DFT results

| Formula | System | Method | Remark | Result |
|---|---|---|---|---|
| wurtzite gallium mononitride | tantalum interstitial defect, net spin 0 μB at charge +3 and 1 μB at charge +2 | DFT-HSE06 | the same atoms are lower as another defect; such values missed their lab check | spectral width of the emission at T = 0 K (h⁺ capture, initial q = +2) 0.32 eV |
| amorphous In-Ga-Zn oxide (In:Ga:Zn = 5:1:6) | In atom (neighbours O at 2.07, 2.15, 2.19, 2.19, 2.20 and 2.48 Å; nearest metal Zn at 2.91 Å; 5.59 Å from the defect) at an O vacancy with one H 2.7 Å away (charge 0; as H on metal; the missing O was bonded to 2 In and 2 Zn; the metals nearest to the vacant site are In at 2.0 Å, Zn at 2.0 Å, In at 2.2 Å, Zn at 2.7 Å and Ga at 3.6 Å) | HSE06 on r2SCAN geometries | not checked against measurements; a learned potential made the glass; this method's Ga and In couplings were 30 to 70% too small in two measured radicals; the isotropic part lacks core polarization; this form is never the stable one in HSE06 | Fermi contact term for ¹¹⁵In 43.7 MHz; A<sub>min</sub>(¹¹⁵In) (hyperfine principal value of smallest magnitude) 40.6 MHz; principal hyperfine parameter A<sub>ii</sub> of ¹¹⁵In (second largest in magnitude) 40.9 MHz; principal ¹¹⁵In hyperfine coupling constant of greatest magnitude 49.7 MHz |